Calculated properties

Compound  Space group  Case  Theory  Remark  Result
splitting of Al(CH3)2ClI* into Al(CH3)ClI* and CH3* on Al-terminated γ-TiAl(110)  -  -  optB88-vdW//rev-vdW-DF2  the same calculation in rev-vdW-DF2 missed its lab check  activation barrier from the adsorbed reactant 1.16 eV
O dangling bond (one Si back-bond) near the a-SiO2/1L-MoS2 interface  -  a-SiO2 side of interface 1, d = 1.5 Å  TASK  one site in one model; shallow levels aren't counted; a metastable neutral radical may be missing  stable charge across the gap of monolayer MoS2 -1 e
amorphous In-Ga-Zn oxide (In:Ga:Zn = 3:1:1)  -  Ga atom (bonded to 5 O; 3.62 Å from the defect) at an O vacancy (charge +2; the missing O was bonded to 3 In; nearest metals In at 2.6 Å, In at 2.6 Å, In at 2.7 Å, In at 3.1 Å and In at 3.5 Å)  r2SCAN  such values missed their lab check; a learned potential made the glass  quadrupole coupling C_Q of ⁷¹Ga -5.9 MHz; field-gradient asymmetry η 0.87
iridium  -  migration of the Ru_{Ir}–Va_{Ir} pair, path: the lowest for long-range travel  RPBE  a rival form or path lies close; the same calculation in PBEsol missed its lab check  migration volume (positive if pressure raises the barrier) 3.9 Å³; slope of the migration barrier with tensile biaxial strain in the (111) plane (minimum over orientations) -137 meV/%; slope of the migration barrier with tensile biaxial strain in the (111) plane (maximum over orientations) -102 meV/%; slope of the migration barrier with tensile strain under uniaxial stress along [100] (minimum over orientations) -163 meV/%; slope of the migration barrier with tensile strain under uniaxial stress along [100] (maximum over orientations) 28 meV/%
InGaZnO4 (amorphous, quench rate = 270 K/ps)  -  Zn atom (bonded to 4 O; 3.99 Å from the defect) at an O vacancy holding two H (charge 0; as two H on metals; the missing O was bonded to 1 In, 1 Ga and 2 Zn; nearest metals Ga at 1.9 Å, Zn at 2.1 Å, Zn at 3.1 Å, In at 3.3 Å and In at 3.4 Å)  LAK on r²SCAN geometries  such values missed their lab check; a learned potential made the glass; includes a lasting rearrangement of the glass  quadrupole coupling C_Q of ⁶⁷Zn -15.4 MHz
RuH(PF2)(PF3)* dissociation into RuH(PF3)* and PF2* on Ru(0001)  -  -  r²SCAN+rVV10//rev-vdW-DF2  the same calculation in rev-vdW-DF2 missed its lab check; the barrier may be too low, as DFT didn't follow the whole path; an earlier saddle may be higher  activation barrier from the adsorbed reactant 0.73 eV
gaseous [Sb(OSiMe3)3]2  -  -  PBE0-D3(BJ)  -  dipole moment 0.03 D; HOMO energy -7.17 eV; theoretical HOMO-LUMO gap 6.67 eV; zero-point energy 1819.3 kJ/mol; standard entropy at 298 K 1288 J/(mol K); harmonic wavenumber of the strongest infrared band 925 cm-1
ligand-exchange pathway from MoOCl3 + SiH(CH3)3 to MoH(O)Cl2 + SiCl(CH3)3 in the gas phase  -  -  ωB97X-D3(BJ)  -  Mo-H distance (new bond in the first product) 1.66 Å; Mo-H Mayer bond order (new bond in the first product) 0.95; Hirshfeld charge on the Mo in the first product 0.72 e; Si-Cl distance (new bond in the second product) 2.08 Å; Si-Cl Mayer bond order (new bond in the second product) 1.09; Hirshfeld charge on the Si in the second product 0.39 e
solid phase of Mg(C5H5)2  -  molecular crystal, SG P21/c, 2 f.u./primitive cell, hypothetical packing modeled on the Fe analog  r²SCAN-D4//rev-vdW-DF2  the same calculation in rev-vdW-DF2 missed its lab check on differences between like compounds  static sublimation energy (no vibrations) 74.9 kJ/mol; sublimation enthalpy at 298 K 68.6 kJ/mol; D4 dispersion part of the static sublimation energy 42.4 kJ/mol
clean Mo(110) compared with amorphous SiO2 with an OH density of 4.1 nm⁻²  -  initial uptake of bis(tert-butylimido)bis(dimethylamido)molybdenum after the inhibitor (dimethylamino)trimethylsilane (100 Pa; a full layer wherever it stays), precursor pressure of 10 Pa  transition-state theory on rev-vdW-DF2//r²SCAN+rVV10 (no better than guessing on published processes)  this method missed its lab check on sticking probabilities; first steps on ideal surfaces, not a film's selectivity; one patch of a glass that a learned potential made; the limits are for a further step that takes 1 s or no time; the slab has a lower form; this approach missed its lab check on selectivity; uptake on Mo(110) may be too low; uptake on SiO2 is rough  lower limit of log10 of the uptake rate on Mo(110) over that on SiO2 (250 °C) 14.1; upper limit of log10 of the uptake rate on Mo(110) over that on SiO2 (250 °C) 15.2
amorphous Al2O3 with 7.2 OH per nm², carrying the product of O-H* + Ru(tmm)(CO)3 → O-Ru(CO)3(tmm·H)*  -  reaction Ru(CO)3(tmm·H)* + H2 → Ru(CO)2(tmm·H)(H2)* + CO, 1.11 nm² cell, gas at 10 Pa  transition-state theory on optB88-vdW//r²SCAN+rVV10  not checked against measurements; a higher saddle may lie on the way; a lower path may exist; one patch of a glass that a learned potential made; the ligand could probably leave far faster unaided; the precursor's own reaction is doubtful; the saddle covers only part of the step; the saddle may be that of another motion; the slab has a lower form; with estimated vibrations  Arrhenius activation energy of the reaction from the adsorbed state (250 °C) 1.38 eV; log10 of the rate constant of the reaction from the adsorbed state in s⁻¹ (250 °C) 1.1; log10 of the reverse rate constant in s⁻¹ (250 °C) 11.0; log10 of the reaction probability per collision (250 °C) -11.7
the reaction CH3CO* → CH3C* + O* on Rh(111) precovered with 6.0 CH3C per nm²  -  1.01 nm² cell  rev-vdW-DF2  -  C-O distance in the transition state (breaking bond) 1.88 Å; magnitude of the transition state's imaginary frequency (rigid slab) 519 cm-1; net Bader charge on the adsorbate in the transition state -0.77 e; zero-point correction to the forward barrier -0.06 eV
baddeleyite-type hafnia  -  substitutional Se impurity at the O site (Se_{O}), oxygen site having 4 hafnium neighbours, mean distance 2.20 Å, excess of spin-up over spin-down worth 1 μB at charge +5 and 0 μB at charge +4  HISS  it has rearranged away from the named sites; one charge is never the lowest (negative U); an unsure charge correction; the host also self-traps holes; such barriers missed their lab check, and real ones can be far lower  classical capture barrier from the configuration-coordinate curves (hole capture at charge +4) 0.09 eV; Marcus capture barrier (hole capture at charge +4) 0.09 eV
amorphous SiO2 slab bearing 4.1 OH per square nanometer of surface  -  band of the antisymmetric C-H stretch of CH3 bonded to Si (4 modes per cell) at the reacting site after the step O-H* + O-SiMe2(NMe2)* → (O)2SiMe2* + HNMe2 (earlier: SiMe2(NMe2)2 binds at O-H and loses NMe2 as HNMe2), supercell cross-section 1.5 nm²  PBEsol  one small patch, and a learned potential made the glass; the product may have lower forms  mean length of the stretching bonds 1.103 Å
beta-silicon nitride  P6_3/m  substitutional Sb impurity at the N site (Sb_{N}), charge -3, spin 1/2, on the N site with 3 Si at a mean 1.74 Å, about C1 symmetry, nucleus: N with 3 Si at 1.71 to 1.82 Å, 4.61 Å from the atom with the most spin  PBEsol on HSE06 geometries  this charge is never the stable one  isotropic ¹⁴N hyperfine coupling a 10.4 MHz; axial ¹⁴N hyperfine coupling b (A∥ = a + 2b) 1.03 MHz; quadrupole coupling eQVzz/h of ¹⁴N -2.14 MHz; net spin on the atom (in its Voronoi cell) 0.027 electrons
defect complex of an oxygen vacancy and an added nitrogen atom near the a-Al2O3/a-InGa3Zn2O8 heterointerface  -  a-Al2O3 side of interface 1, d = 0.7 Å  HSE06  one site in one model; the glass itself may hold the carrier; this method missed its lab check  transition level above valence band of amorphous InGa3Zn2O8 (0/-1) 2.13 eV